Compound & Space group & Method & Remark & Result \\
\hline
aluminum nitride (10$\bar{1}$0) [P6$_{3}$mc]/lead sulfide (100) [Fm$\bar{3}$m] heterostructure & - & r²SCAN+rVV10 with HSE06 band edges & - & valence offset (film less substrate) -1.82 eV; conduction offset (film less substrate) 3.38 eV \\
silicon(110) [Fd$\bar{3}$m] grown on strontium metaniobate (010) [P2$_{1}$/c] & - & r²SCAN+rVV10 & - & work of separation 1.33 J/m²; shortest distance across 1.70 Å; interface dipole 1.62 eV \\
scandium monosilicide (010) [Cmcm] grown on platinum manganese (110) [P4/mmm] & - & r²SCAN+rVV10 & - & work of separation 3.01 J/m²; shortest distance across 2.70 Å; contact potential -1.92 eV \\
boron nitride (0001) [P6$_{3}$/mmc] grown on CaMg$_{2}$As$_{2}$(0001) [P$\bar{3}$m1] & - & r²SCAN+rVV10 & - & work of separation 0.356 J/m²; shortest distance across 2.88 Å; interface dipole -0.893 eV \\
zinc aluminate (100) [Fd$\bar{3}$m] grown on magnesium aluminate (100) [Fd$\bar{3}$m], lattice match 2 & - & r²SCAN+rVV10 & - & shortest distance across 1.91 Å \\
PbY$_{2}$TiTa$_{2}$O$_{12}$ & P$\bar{1}$, No. 2 & r²SCAN & - & magnetic moment 0.00 μB per atom \\
niobium diarsenide (20$\bar{1}$) [C2/m]/lithium hydride (100) [Fm$\bar{3}$m] contact & - & r²SCAN+rVV10 with HSE06 band edges & this method failed a lab check: a barrier's change between two metals on one substrate & electron barrier 2.96 eV; hole barrier 1.01 eV \\
Fm-3m Li2S(110) on F-43m CdTe(110) & - & r²SCAN+rVV10 with HSE06 band edges & - & valence offset (film less substrate) -1.19 eV; conduction offset (film less substrate) 1.84 eV \\
Fm-3m LiBr(100) on P6/mmm Li3N(11-20), fit 2 & - & r²SCAN+rVV10 & - & work of separation 0.827 J/m²; shortest distance across 1.93 Å; interface dipole -0.225 eV \\
Fm-3m TaN(100) on Fm-3m BaS(100) & - & r²SCAN+rVV10 & - & shortest distance across 2.81 Å; interface dipole 0.903 eV \\
beryllium telluride (110)/molybdenum interface & - & r²SCAN & - & interface energy 1.68 J/m² \\
cobalt(10$\bar{1}$0) [P6$_{3}$/mmc] grown on lead chlorofluoride (001) [P4/nmm] & - & r²SCAN+rVV10 & - & shortest distance across 2.28 Å; interface dipole -0.560 eV \\
Im-3m W(110) on R-3m PdCoO2(01-12) & - & r²SCAN+rVV10 & - & work of separation 3.76 J/m²; shortest distance across 1.97 Å; contact potential 0.0495 eV \\
Pnma GdAlO3(001) on P-3m1 SrMg2N2(10-11) & - & r²SCAN+rVV10 with HSE06 band edges & 4f levels left out & valence offset (film less substrate) -2.78 eV; conduction offset (film less substrate) 1.11 eV \\
cadmium chloride (0001) [R$\bar{3}$m] grown on digallium pentatelluride (100) [I4/m] & - & r²SCAN+rVV10 & - & work of separation 0.150 J/m²; shortest distance across 3.67 Å; interface dipole -0.00705 eV \\
antimony(0001)/monolayer bismuth telluride & - & r²SCAN+rVV10 with HSE06 band edges & this method failed a lab check: a barrier's change between two contacts, against spectra & hole barrier 1.28 eV \\